Q: What does HISS give for V_O with added F near the a-SiO2/a-InGaZnO4 interface (model 2) (z = 0.5 Å into amorphous InGaZnO4, with z = 0 at interface 1) (remark: one site in one model; includes a wider rearrangement of the stack; a lower structure may be missing; not checked against measurements)?
A: The passivation reaction energy referenced to F2 molecules, with the Fermi level at mid-gap of amorphous InGaZnO4 (negative = exothermic) is -3.73 eV and the passivation reaction energy at the midgap Fermi level of amorphous InGaZnO4, HF consumed and 1/2 H2 formed (negative if exothermic) is -0.69 eV.